Calculated properties

HSE06 predicts that ordered Sr5N2Se0.5S1.5 in P1 (-2% biaxial strain in the (010) plane) has an average electron effective mass of 0.31 mₑ. MACE-MPA-0 (machine-learned potential) predicts that CrRhNi6 in Fmmm has a V/N of 11.6 Å³ per atom. r2SCAN+D3(BJ) predicts that ReSSe in Pm has a density of 8.579 g/cm3, a mean NN distance of 2.420 Å, an a of 5.856 Å, a b-axis lattice constant of 3.083 Å, a c-axis length of 12.75 Å and a ∠(a, c) of the conventional cell of 90.86 degrees. HSE06 gives BaMg2As2O8 in R-3 an a of 5.001 Å, a c-axis length of 23.86 Å, a density of 4.469 g/cm3 and a mean NN distance of 1.843 Å.